DFT results

1. rock-salt YAs (space group #225): r2SCAN room-temperature resistivity 38.0 μΩ-cm
2. Ba6Sc2W3O18 (space group R-3m), electrons: HSE06 with spin–orbit coupling thermoelectric power at 300 K and a carrier density of 1e+18 cm⁻³ -712 uV/K, thermoelectric power at 300 K and a carrier density of 1e+19 cm⁻³ -514 uV/K, thermoelectric power at 300 K and a carrier density of 1e+20 cm⁻³ -321 uV/K, thermoelectric power at 300 K and a carrier density of 1e+21 cm⁻³ -133 uV/K